We ran r2SCAN+rVV10 on the etch step *AlF2 + HF(g) → *AlF2-F + H (on 1 O) (HF splitting its H-F bond; once the site has reacted with 2 HF) on bare α-Al2O3(0001) (1.37 nm² cell) and found that its r(Al–F) for the newly formed bond, product is 1.99 Å.